RbCaBrCl2 (P4mm)
functional: r2SCAN+rVV10 shifted to the HSE06 gap
direct optical absorption onset E_onset at 1 μm⁻¹: 6.24 eV
calculated E_onset − E_g: 0.29 eV
direct optical absorption onset E_onset at 10 μm⁻¹: 6.80 eV
direct contribution to the absorption coefficient at 589 nm: 0.00 per μm
photovoltaic efficiency limit of a 0.5 μm film from direct optical transitions: 0.0 %